DFT results

When a surface Zr atom (bonded to 6 O, and to Cl of the adsorbate; 1.6 Å below the adsorbate-free surface's top heavy atom; one of 2 alike) beside the adsorbed product of the step O-H* + TiCl4 → O-TiCl3* + HCl on ZrO2(-111) (monoclinic, hydroxylated, bridging OH at 4.5 nm⁻²) (surface concentration Γ = 0.75 nm⁻²) is calculated with r2SCAN ΔSCF on r2SCAN+rVV10 geometries (remark: its lab check passed, but had no case like this; its calibration, in a metal, may not carry over; the product may have lower forms; less sure for a transition metal in a compound), the Zr 3d5/2 binding energy (referenced to the vacuum level of the adsorbate-free surface, calibrated to one measured line) is 186.16 eV.